First-principles data

| formula | space group | case | theory | remark | result |
|---|---|---|---|---|---|
| Ga atom dissolved interstitially in amorphous La2Si2O7 | - | charge 0, mean over cells' lowest sites | r²SCAN | this method missed its lab check; a learned potential made the glass | distance from Ga to its nearest atom 1.99 Å |
| SiC | F-43m, no. 216 | Ga dopant on the Si sublattice at the C-core Lomer dislocation (pure edge), Burgers vector 1/2⟨110⟩, line along ⟨110⟩, glide plane (001), core structure: 5/7 ring, one defect per 12.3 Å of line | r²SCAN | the crystal between the cell's cores is strongly sheared | distance from Ga to its nearest atom (in the bulk, charge -1) 2.00 Å; Löwdin charge of Ga (in the bulk, charge -1) 0.53 e |
| added gallium atom in amorphous SiOₓ at x = 1.75 | - | charge +3, mean over cells' lowest sites | r²SCAN | this method missed its lab check; the glass is a bond-switching model | distance from Ga to its nearest atom 2.45 Å |
| one excess Ga atom in amorphous Si-rich silicon nitride (SiN) hydrogenated to 13 at.% H | - | charge +3, mean over cells' lowest sites | r²SCAN | this method missed its lab check; the glass is a bond-switching model; charge or spin leaves the guest in some cells | distance from Ga to its nearest atom 2.21 Å |